DFT results

Formula & Space group & System & Theory & Remark & Result \\
\hline
CaScSe$_{2}$ & P4/nmm & neutral Sc on the Se site (next to 1 Ca and 5 Sc), 32-atom host supercell, chemical potentials taken from the elemental phases & r²SCAN+SOC & doubtful: it includes the strain energy of another functional's geometry & formation energy E$_{f}$ 6.93 eV \\
Sc$_{2}$Pt$_{3}$Al & R-3m & Sc-site Hf, 6.25% Hf doping & r2SCAN & - & length of lattice vector a 5.397 Å; c 12.05 Å; average distance from the dopant site to its 16 nearest neighbors 3.105 Å; ΔV$_{atom}$/V$_{atom}$ -0.015 % \\
MnAu2Sn6 & Immm & (001) surface, 14.3 Å film & HSE06 & doubtful & work function φ 4.38 eV \\
RhSn$_{2}$ & I4/mcm & Sn-site Cd, 1/16 substitution & optB88-vdW & - & mean density of states in a window of roughly ±0.4 eV centred on E$_{F}$ 0.422 states/eV per atom \\
B2Mn2Y & I4/mmm & - & PET-OMat-S (machine-learned potential) & without LO-TO splitting & ω$_{max}$(Γ) 532 1/cm \\
B$_{4}$P$_{2}$AsSb(010) surface & Cm & d$_{slab}$ = 6.7 Å & PBEsol & - & surface energy per unit area 1.63 J/m² \\
ordered Ge$_{0.75}$Si$_{0.25}$C(010) surface & Cm & d$_{slab}$ = 6.5 Å & r2SCAN & - & work function φ 4.81 eV \\
kesterite copper zinc tin sulphide & - & - & r²SCAN+SOC & - & computed widest gap in the density of states around E$_{F}$ 0.468 eV; computed HOMO-LUMO gap 0.468 eV \\
Hg10SSeTe8 & P1 & - & HSE06 & - & computed HOMO-LUMO gap 0.047 eV \\
K3ZnF6 & I4/m & Ba substituting for K (8-fold site), 1 in 9 & r2SCAN & - & mean density of states in a window of roughly ±0.4 eV centred on E$_{F}$ 0.529 states/eV per atom \\
HfZrTiNi$_{4}$As$_{4}$ & Pm & Ti-site Ta, 1/4 substitution & r2SCAN & - & mean density of states in a window of roughly ±0.4 eV centred on E$_{F}$ 0.391 states/eV per atom \\
MnPtF$_{6}$(10-10) surface & R-3 & d$_{slab}$ = 7.6 Å & PBEsol+DMFT & not the ground state & largest lasting magnetic moment of any d shell in the paramagnetic regime 4.841 μ_B; largest instantaneous d-shell moment m$_{inst}$ 4.858 μ_B \\
MoSn$_{4}$S$_{10}$ & C2/m & - & rVV10 & - & volume 22.9 A^3/atom \\
TaMoS$_{2}$Se$_{2}$ & - & S-site I (next to 2 Mo and 1 Ta) in a sheet, 1/12 substitution & HSE06 & doubtful & work function φ 5.63 eV \\
CsAcS$_{2}$ & R3m & neutral Ac on the Cs site, cell size N$_{atoms}$ = 28 & r²SCAN+rVV10 & doubtful: the moment doesn't fit the electron count, so bands are partly filled on this k-mesh & cell spin magnetic moment 1.25 μ_B; largest atomic spin magnetic moment 0.264 μ_B \\
Fe$_{5}$Ni$_{6}$Ge & - & (001) film, thickness: approx. 10 Å, indexing: ordered cell, substitution: Co for outermost Fe & HSE06 & - & mean density of states in a window of roughly ±0.2 eV centred on E$_{F}$ 0.279 states/eV per atom; spin polarization near the Fermi level -16.30 %; largest atomic spin magnetic moment 3.334 μ_B \\
Na$_{2}$MnBr$_{2}$Cl$_{2}$ & Pmm2 & - & PBEsol & - & transverse elastic wave velocity in the polycrystal 1.860 km/s; Debye temperature (elastic) 207.2 K \\
Sr2Rh3AgSb4 & P-4m2 & - & PBEsol & - & enthalpy of formation -0.63 eV atom⁻¹ \\
Mg$_{4}$AlSn & P4/mmm & Al-site Hg, 1/4 substitution & r2SCAN & - & ΔE$_{sub}$ -0.90 eV \\
ordered SnAs$_{0.8}$P$_{0.2}$(100) surface & I4/mmm & d$_{slab}$ = 8.0 Å & PBEsol & - & work function φ 4.84 eV \\
BeZn$_{3}$Te$_{4}$ & P-43m & - & PBEsol & - & K$_{0}$ 53 GPa \\
Ta$_{3}$MoAsP$_{3}$ & Amm2 & - & PBEsol & - & mean density of states in a window of roughly ±0.4 eV centred on E$_{F}$ 0.322 states/eV per atom \\
HfTaSe & P4/nmm & sheet, 2-layer & rev-vdW-DF2 & - & mean density of states in a window of roughly ±0.2 eV centred on E$_{F}$ 0.614 states/eV per atom \\
PbSnSSe & P2/m & Bi substituting for Pb (next to 4 S and 2 Se), 1 in 8 & r2SCAN & doubtful: the cells may differ in a second way, such as a distortion that only some of them made, so their differences needn't come from the stated change & ΔE$_{sub}$ 0.93 eV \\
Y2Sc4Sn3O2 & I4/mmm & - & r²SCAN+SOC & - & mean density of states in a window of roughly ±0.4 eV centred on E$_{F}$ 0.508 states/eV per atom \\
Ag$_{17}$Cu$_{3}$ & P1 & - & PBEsol & doubtful & mean density of states in a window of roughly ±0.4 eV centred on E$_{F}$ 0.246 states/eV per atom \\
W$_{8}$Ru(110) surface & I4/mmm & d$_{slab}$ = 13.3 Å & HSE06 & - & computed energy band gap 0.00 eV \\
Nb$_{5}$Au & Cmmm & - & r2SCAN & - & volume 17.8 A^3/atom \\
Pd$_{3}$Cu$_{3}$In$_{2}$ & Pmmm & In-site Sn, 1/8 substitution & PBEsol & - & ΔE$_{sub}$ 0.04 eV \\
RuCuAl4 & I4/mmm & neutral Al-on-Ru antisite, 24-atom cell & optB88-vdW & - & mean density of states in a window of roughly ±0.4 eV centred on E$_{F}$ 0.402 states/eV per atom \\
HfZr$_{2}$N & Immm & - & LDA & - & mean density of states in a window of roughly ±0.2 eV centred on E$_{F}$ 0.586 states/eV per atom; average Fermi velocity 3.787 10⁵ m/s \\
Ba$_{2}$CoB$_{2}$O$_{6}$(100) surface & C2/m & d$_{slab}$ = 4.2 Å & r²SCAN+rVV10 & not the ground state & EA 1.58 eV \\